Computed values

* rhombohedral ordered MgS0.25Se0.75 in R3m, neutral Mg vacancy (V_Mg) (site 2 of 4), 32-atom host supercell, chemical potentials taken from the elemental phases: revPBE (remark: doubtful: it includes the strain energy of another functional's geometry) E_f 4.62 eV
* rhombohedral Pd2KO3 in R-3m, neutral K vacancy (V_K), 24-atom host supercell, chemical potentials taken from the elemental phases: vdW-DF-C09 (remark: doubtful: it includes the strain energy of another functional's geometry) E_f 3.37 eV
* cubic ordered Sc0.75Al0.25N in P-43m, neutral Al-on-Sc antisite (Al_Sc), 32-atom host supercell, chemical potentials taken from the elemental phases: DFT (LDA) E_f 0.79 eV
* Ge3Si5 in Cmm2, neutral Si-on-Ge antisite (next to 1 Ge and 3 Si), 32-atom cell, Ge-rich: PET-OMat-S (machine-learned potential) E_f -0.06 eV
* cubic PtMnSb in F-43m, neutral Sb-on-Mn antisite (Sb_Mn), 24-atom host supercell, chemical potentials taken from the elemental phases: DFT-PBE E_f 0.79 eV
* trigonal ordered In0.75Ga0.25Se0.75S0.25 in P3m1, neutral In-on-Se antisite (In_Se) (site 3 of 3), 32-atom host supercell, chemical potentials taken from the elemental phases: PET-OMat-S+D3(BJ) (machine-learned potential) E_f 2.54 eV
* In2CS in R3m, neutral S-on-C antisite, 28-atom cell, from the pure elements: PBE+D4 (remark: doubtful: it includes the strain energy of another functional's geometry) E_f -2.55 eV
* NbC in F-43m, neutral Nb vacancy, 32-atom cell, Nb-rich: DFT-PBE E_f 4.34 eV
* rhombohedral ordered Sc0.5In0.5N in R-3m, neutral In-on-Sc antisite (In_Sc), 28-atom host supercell, chemical potentials taken from the elemental phases: DFT-PBEsol E_f 4.50 eV
* rhombohedral ordered Mg0.5Cd0.25Zn0.25S in R3m, neutral Mg vacancy (V_Mg) (site 2 of 2), 32-atom host supercell, chemical potentials taken from the elemental phases: DFT-r2SCAN E_f 6.20 eV
* tetragonal ordered Sn0.2Si0.8C in I-4, neutral Sn-on-Si antisite (Sn_Si), 30-atom host supercell, chemical potentials taken from the elemental phases: SevenNet-l3i5+D3(BJ) (machine-learned potential) E_f 2.76 eV
* half-Heusler SnPdZr, neutral native Pd interstitial (Pd_i), 24-atom host supercell, chemical potentials taken from the elemental phases: LAK (remark: doubtful: it includes the strain energy of another functional's geometry) E_f 0.67 eV
* orthorhombic LiC in Immm, neutral native C interstitial (C_i), carbon-rich, 32 atoms/cell: DFT (LDA) (remark: doubtful: it includes the strain energy of another functional's geometry) E_f 2.05 eV
* orthorhombic Al2Ga2Sr in Imm2, neutral Sr-on-Al antisite (Sr_Al) (5-fold site), 25-atom host supercell, chemical potentials taken from the elemental phases: DFT-PBEsol E_f 1.91 eV
* hexagonal InS in P-6m2, neutral In vacancy (V_In) (site 1 of 2), indium-rich, 32 atoms/cell: MACE-MPA-0+D3(BJ) (machine-learned potential) E_f 2.66 eV
* NaLiAl2Se4 in C2221, neutral Na vacancy, 32-atom cell, from the pure elements: DFT (LDA) (remark: doubtful: it includes the strain energy of another functional's geometry) E_f 3.26 eV
* rhombohedral ordered InP0.75As0.25 in R3m, neutral As-on-In antisite (As_In) (site 2 of 4), in-plane biaxial strain of +1%, (0001) orientation (pseudocubic {111}), 32-atom simulation cell, elemental phases as reference: PET-OMat-S (machine-learned potential) E_f 1.61 eV
* monoclinic HfGeO4 in C2/c, neutral Hf vacancy (V_Hf), 24-atom host supercell, chemical potentials taken from the elemental phases: DFT-r2SCAN E_f 16.99 eV
* HfZrCN in P3m1, neutral C vacancy, 36-atom cell, from the pure elements: DFT-PBEsol E_f 0.65 eV
* rhombohedral ordered Ge2.5Si0.5N4 in R-3m, neutral N vacancy (V_N) (next to 4 Ge), 28-atom host supercell, chemical potentials taken from the elemental phases: SevenNet-l3i5 (machine-learned potential) E_f 2.00 eV
* rhombohedral Sn2CGe in R3m, neutral Ge vacancy (V_Ge), 28-atom host supercell, chemical potentials taken from the elemental phases: PBE+D3(BJ) (remark: doubtful: it includes the strain energy of another functional's geometry) E_f -1.08 eV
* monoclinic GaB5As6 in Cm, neutral As vacancy (V_As) (site 4 of 6), 36-atom host supercell, chemical potentials taken from the elemental phases: DFT-PBE E_f 4.83 eV
* orthorhombic ZrSe2 in Pca21, neutral Zr vacancy (V_Zr), selenium-rich, 24 atoms/cell: BLYP (remark: doubtful: it includes the strain energy of another functional's geometry) E_f 1.78 eV
* orthorhombic ordered Sn0.5Si0.5O2 in Cmmm, neutral O vacancy (V_O) (4-fold site), 24-atom host supercell, chemical potentials taken from the elemental phases: PBE+D3 (remark: doubtful: it includes the strain energy of another functional's geometry) E_f 3.19 eV